{"formula": "MnSiN2", "sg": "Pna21", "xc": "DFT (r2SCAN)", "formation energy [eV/atom]": -1.0}
{"formula": "LuAlTeO6", "sg": "P312", "xc": "hybrid DFT (HSE06)", "theoretical least direct gap [eV]": 5.70, "density [g/cm³]": 6.81, "energy above competing phases [meV/atom]": -15}
{"formula": "Pd6Sn2Sb", "sg": "P-62m", "xc": "DFT (r2SCAN)", "bulk modulus [GPa]": 140}
{"formula": "CsGdBeTe3", "sg": "Cmcm", "xc": "r²SCAN+rVV10", "volume [Å³/atom]": 35}